DFT results

According to DFT (r2SCAN), TaMoGeSi3 (Amm2) has a formation energy per atom of -0.3 eV/atom.
At the PBE+U level, InCr2SbO8 (C2/c) shows an atomic volume of 11 Å^3/atom.
At the DFT (r2SCAN) level, Y3Sc4GaN8 (Pmmm) (uniaxial [100] strain of +2%) shows a strain energy E_s of 4.792 meV/atom and a uniaxial stress (tension positive) of 6.113 GPa.
At the rigid-ion Morse (force field) level, MgZn5O6 (P31m) (+2% biaxial strain in the (10-10) plane) shows a strain energy E_s of 4.768 meV/atom and a direction-averaged in-plane stress σ_ip (positive for tension) of 3.404 GPa.
At the PBEsol0 level, LaYO3 (P3m1) shows a computed electronic band gap of 6.3 eV.
At the rev-vdW-DF2 level, ZrTaSnSe6 (P3m1) (uniaxial [11-20] strain of -0.5%) shows a density of electronic states g(E) within roughly 0.2 eV on either side of the Fermi level of 0.308 states/eV per atom, a strain energy E_s of 0.201 meV/atom and a uniaxial stress (tension positive) of -0.513 GPa.
At the hybrid DFT (HSE06) level, a sheet of BiSbSeTe2 (+2% in-plane biaxial strain) shows a computed direct band gap of 1.373 eV.
According to DFT (LDA), Sn2Ge3Si7 (Cm) (uniaxial [001] strain of +1.5%) has a computed electronic band gap of 0.0 eV.
At the DFT-PBEsol level, Li2GaScO4 (C2/m) shows a formation energy per atom of -2.5 eV/atom.
At the SevenNet-l3i5 (machine-learned potential) level, InGaAs2 (P3m1) shows a bulk modulus B of 50 GPa.
According to PET-OMat-S (machine-learned potential), SrIn2Si2 (P4mm) (remark: without LO-TO splitting) has a top zone-centre optical mode of 284 1/cm.
According to PBE+U, GdRuCo3B (P6/mmm) has a formation energy per atom of -0.2 eV/atom.
According to DFT-PBEsol, Fe7Ni (P-6m2) (-3% uniaxial strain along [0001], other dimensions held) has a net magnetic moment μ of 0.1 μB per atom.
At the DFT (r2SCAN) level, Mg6Sb3As (R-3m) (at 4 gigapascals) shows an atomic volume of 25 Å^3/atom.
At the HSE06@PBE level, SnCO4 (C2/m) shows a computed direct band gap of 3.233 eV.
At the SevenNet-0 (machine-learned potential) level, NiAs-type MoN shows a formation energy per atom of -0.5 eV/atom. In experiments on MoN (phase not stated), the formation enthalpy is -70 kJ/mol, or -0.363 eV/atom.